Formula  Symmetry  System  Theory  Remark  Result  measured
MnPt7Ge2Bi2  I4/mmm  neutral N interstitial, 24-atom cell, from the pure elements  BEEF-vdW  doubtful: it includes the strain energy of another functional's geometry  E$_f$ 2.06 eV  -
MgZrTiO$_5$  Cm, no. 8  neutral zirconium vacancy (V$_\text{Zr}$) (site 2 of 2), 48-atom simulation cell, with respect to the elemental phases  HSE06  doubtful  E$_f$ 17.22 eV  -
Sc$_2$Zn$_3$Al  P6$_3$/mmc, no. 194  neutral zinc vacancy (V$_\text{Zn}$), simulation box of 36 atoms  LDA  -  density of states within about 0.4 eV of the Fermi energy 0.832 states/eV per atom  -
K$_2$CdSnS$_4$  I$\bar{4}$, no. 82  (100) facet, t$_{film}$ = 7.2 Å  PBEsol  -  ionisation energy 5.81 eV  -
Mg3Y2Sc  P4/mmm  (110) surface, 7.8 Å film  LDA  -  E$_{vac}$ − E$_F$ 3.07 eV  -
MgHgS2  R-3m  -  PET-OMat-S+D3(BJ) (machine-learned potential)  without LO-TO splitting  top zone-centre optical mode 373 1/cm  -
SnGe14Si  R3m  neutral Cu interstitial, 48-atom cell  WC  -  calculated energy of the lowest unoccupied state relative to the highest occupied state 0.000 eV  -
Cs$_2$VOF$_5$  I4mm, no. 107  (100) facet, t$_{film}$ = 9.3 Å  HSE06  -  calculated lowest direct bandgap 4.579 eV  -
TaGa$_2$Al  -  (100)-cut slab, thickness ≈ 11 Å, indexed as {110} in the underlying tetragonal cell, Cd substituted for the outermost Al  PBEsol  -  E$_{vac}$ − E$_F$ 4.06 eV  -
Zr2Ta2MoC5  C2/m  -  HSEsol+SOC  -  density of states within about 0.4 eV of the Fermi energy 0.222 states/eV per atom  -
La$_2$IrAg  R$\bar{3}$m, no. 166  (11$\bar{2}$0) facet, t$_{film}$ = 8.4 Å  SevenNet-0 (machine-learned potential)  -  specific surface energy 0.70 J m-2  -
Mg4CdZnSe6  P2/m  neutral Cd vacancy, 48-atom cell  HSE06  -  calculated largest energy gap near the Fermi level 1.504 eV; calculated energy of the lowest unoccupied state relative to the highest occupied state 0.000 eV  -
LaNbO$_4$ (lanthanum orthoniobate)  P2/c, no. 13  (010) facet, t$_{film}$ = 11.3 Å  r2SCAN  -  ionisation energy 7.01 eV  -
AuCu$_4$  Immm, no. 71  -  r2SCAN  -  unit-cell edge length a 2.674 Å; unit-cell parameter b 3.539 Å; unit cell dimension c 13.48 Å  -
Mg$_3$Cd$_3$S$_2$Se$_4$  P3m1, no. 156  arsenic-for-sulfur substitution (As$_\text{S}$) (next to 4 Mg), sublattice concentration 1/8  r2SCAN  -  substitution energy 3.30 eV  -
Cu$_2$SiSe$_3$  Cmc2$_1$, no. 36  -  MS2  doubtful: it includes the strain energy of another functional's geometry  ΔE$_f$ -0.21 eV atom⁻¹  -
TiMoNi$_2$Al$_4$  Pmm2, no. 25  manganese-for-molybdenum substitution (Mn$_\text{Mo}$), sublattice concentration 1/4  TM  -  density of states within about 0.4 eV of the Fermi energy 0.689 states/eV per atom; degree of spin polarisation around E$_F$ 0.89 %; total spin moment per cell 3.253 μB; highest spin moment of any atom 2.642 μB  -
Sc$_8$P$_3$S$_4$  C2/m, no. 12  neutral scandium vacancy (V$_\text{Sc}$) (next to 3 P and 3 S), 30-atom simulation cell, with respect to the elemental phases  LDA  doubtful: it includes the strain energy of another functional's geometry  E$_f$ 3.84 eV  -
Sr$_3$Pd$_7$Al$_2$  R$\bar{3}$m, no. 166  -  r2SCAN  -  unit-cell edge length a 5.676 Å; unit cell dimension c 25.16 Å; crystal density 7.535 g/cm^3; mean nearest-neighbour (NN) spacing 2.718 Å; minimum interatomic distance 2.496 Å  -
In5S7  C2/m  -  HSE06  -  density of states within about 0.4 eV of the Fermi energy 0.128 states/eV per atom  -
FeCoP$_4$  P2/m, no. 10  neutral phosphorus vacancy (V$_\text{P}$) (next to 1 Co, 2 Fe and 1 P), 24-atom simulation cell, with respect to the elemental phases  MACE-MPA-0 (machine-learned potential)  -  E$_f$ 2.96 eV  -
TiRuCoAl  F$\bar{4}$3m, no. 216  -  r2SCAN  -  calculated lowest direct bandgap 0.161 eV  -
CoNi$_2$Cu$_2$  P$\bar{3}$m1, no. 164  -  r2SCAN  -  density of states within about 0.2 eV of the Fermi energy 0.776 states/eV per atom; degree of spin polarisation around E$_F$ -62.23 %; highest spin moment of any atom 1.972 μB  -
Nb$_5$TiC$_6$  C2/m, no. 12  (010) facet, t$_{film}$ = 9.4 Å  PBEsol  -  E$_{vac}$ − E$_F$ 3.86 eV  -
Ba$_2$Au$_2$SnAs  P$\bar{6}$m2, no. 187  -  r2SCAN  -  density of states within about 0.2 eV of the Fermi energy 0.498 states/eV per atom  -
Cs6Cd6SCl11Br6  C2/m  -  r2SCAN  -  unit-cell edge length a 15.27 Å; unit-cell parameter b 10.63 Å; unit cell dimension c 12.24 Å  -
TiIrO$_4$  -  (110)-cut slab, thickness ≈ 9 Å, indexed as {100} in the underlying tetragonal cell, Se substituted for the outermost O  TM  -  E$_{vac}$ − E$_F$ 5.37 eV  -
Rh2O3(II)-type gallia  -  (010) facet, t$_{film}$ = 10.0 Å  HSEsol  -  E$_{vac}$ − E$_{CBM}$ 5.15 eV  Ga2O3 (C2/m): electron affinity = 4 eV
MgNi$_4$Ga$_3$  R$\bar{3}$m, no. 166  (10$\bar{1}$0) facet, t$_{film}$ = 3.6 Å  PBEsol  -  specific surface energy 1.69 J m-2  -
CoPdNi$_2$  P$\bar{6}$m2, no. 187  -  r2SCAN  -  net magnetic moment μ 0.89 μB per atom  -
Ca$_2$Al$_2$Se$_5$  P$\bar{3}$m1, no. 164  neutral calcium vacancy (V$_\text{Ca}$), simulation box of 36 atoms  HSE06+D3(BJ)  doubtful: the moment doesn't fit the electron count, so bands are partly filled on this k-mesh  calculated largest energy gap near the Fermi level 1.238 eV; calculated energy of the lowest unoccupied state relative to the highest occupied state 0.000 eV; total spin moment per cell 1 μB; highest spin moment of any atom 0.250 μB  -
MoPd$_3$  R$\bar{3}$m, no. 166  (10$\bar{1}$0) facet, t$_{film}$ = 7.9 Å  r2SCAN  -  mean nearest-neighbour (NN) spacing 2.645 Å; film thickness t from the outermost nuclear positions 7.378 Å; minimum interatomic distance 2.488 Å  -